Simulation summary

We ran WC on Ru$_7$Co [Fm$\bar{3}$m] (+1.6% biaxial strain in the (001) plane) and found that its density of states within about 0.2 eV of the Fermi level is 1.107 states/eV per atom.